monoclinic C$_{8}$H$_{16}$N$_{2}$S$_{4}$ (space group #14)
functional: r2SCAN+rVV10
m$_{e}$*: 4.70 m0

UCoGe (space group P63/mmc)
functional: r2SCAN meta-GGA
CIELAB lightness: 79
a* value: 0.00
CIE 1976 b* coordinate: 3
CIELAB chroma C*: 3

triclinic C$_{9}$H$_{7}$N$_{5}$ (space group #2)
functional: r2SCAN+rVV10
electron density-of-states effective mass: 3.4 m0
effective density of states in the conduction band at 300 K: 1.6e+20 cm^-3
energy separation between the two lowest conduction bands: 0.00 eV
m$_{h}$: 4.4 m0
effective hole mass for density of states calculations: 6.9 m0
effective density of states in the valence band at 300 K: 4.6e+20 cm^-3

tetragonal Pb$_{6}$(BAs$_{4}$O$_{16}$)(AsO$_{4}$) (space group #81)
functional: r2SCAN shifted to the HSE06 gap
refractive index for 589 nm light polarised normal to the c axis: 1.98
refractive index at 589 nm for light polarized along c: 1.99

triclinic KCo(CO$_{3}$)(PO$_{4}$) (space group #2)
functional: r2SCAN+U
magnetization M: 0.09 μB/atom

trigonal strontium scandium titanium oxide Sr$_{3}$ScTi$_{2}$O$_{9}$ (space group #164)
functional: r2SCAN meta-GGA
minimum Ti–O interatomic distance: 1.91 Å
minimum Sc–O interatomic distance: 2.06 Å
minimum Sr–O interatomic distance: 2.79 Å

tetragonal intermetallic Pd$_{9}$GaSn$_{2}$ (space group #123)
functional: r2SCAN meta-GGA
compression modulus: 169 GPa

triclinic C$_{13}$H$_{14}$O$_{3}$S (space group #2)
functional: r2SCAN+rVV10
m$_{e}$*: 7.40 m0